DFT results

compound, symmetry, system, method, remark, result
SrTe (strontium telluride), P6₃/mmc, -, PBEsol+D3(BJ), -, E_f -1.8 eV/atom
V₆Cr₅Al intermetallic, C2/m, "Mn replacing vanadium (next to 1 Al, 7 Cr and 6 V), substitution level 1/12", r²SCAN-L, -, density of states within about 0.4 eV of the Fermi energy 0.857 states/eV per atom
RaNaAgSiS₄, C2, -, MS-B86bl, -, strong-absorption edge at α = 10 × 10⁴ cm⁻¹ 3.573 eV; R at 589 nm 16.01 %; refractive index n (λ = 589 nm) 2.334; extinction coefficient at 589 nm 0.000; refractive index n (λ = 193 nm) 2.383; extinction coefficient at 193 nm 1.453
PtPdNi₂ intermetallic, -, "(112̄0)-cut slab, thickness ~8 Å, Co replacing the outermost Pd atoms", DFT (PBEsol), -, density of states within about 0.2 eV of the Fermi energy 1.577 states/eV per atom; spin polarisation in the vicinity of the Fermi level -72.66 %; highest spin moment of any atom 2.110 Bohr magnetons
Ga₂Al₂P₃As, P3m1, "(112̄0) slab, 9.7-Å-thick slab", r²SCAN+D4, -, E_vac − E_VBM 5.7 eV
Ca₃Al₂O₆ (calcium aluminum oxide), I4/mmm, "P replacing O (next to 1 Al), substitution level 1/30", hybrid DFT (HSE06), "doubtful: the run may have ended in a false, metastable or unconverged electronic or spin state", calculated max. energy gap near EF 3.110 eV; calculated energy of the lowest unoccupied state relative to the highest occupied state 0.000 eV
MgZn₂Se₂Te, Cm, "(010) slab, 6.2-Å-thick slab", DFT-LDA, -, calculated energy band gap 2.0 eV
ZnGeO₃, Pnma, "Cu replacing Ge, substitution level 1/8", hybrid DFT (HSE06), -, substitution energy 6.1 eV
Y4SiSe3, I4/mmm, "(100) surface, 5.7 Å film", hybrid DFT (HSE06), doubtful: it includes the strain energy of another functional's geometry, specific surface energy 0.6 J/m^2
YbPb, P4/mmm, "(110) surface, 12.5 Å film", DFT (r2SCAN), -, work function φ 3.3 eV
HfZrSSe3, P2/m, "neutral Hf interstitial, 24-atom cell", HSE06+D3(BJ), -, calculated max. energy gap near EF 0.204 eV; calculated energy of the lowest unoccupied state relative to the highest occupied state 0.000 eV
ScZrRuCo intermetallic, F4̄3m, "(110) slab, 6.7-Å-thick slab", hybrid DFT (HSE06), doubtful, density of states within about 0.2 eV of the Fermi energy 0.637 states/eV per atom